DFT results

Sc3IrO6 (R-3), +0.5% biaxial strain in the (0001) plane
functional: r2SCAN-L
computed minimum direct band gap: 2.245 eV

C6H6In2F2O4 (P-1)
functional: HSE06+D3
computed minimum direct band gap: 4.495 eV